Calculated properties

With r2SCAN+U, we obtain for V2(PO4)3 (P-1) a net magnetic moment of 0.1 μB/atom. With DFT (r2SCAN), we obtain for Cr2MnRh6 (C2/m) a net magnetic moment of 0.0 μB/atom.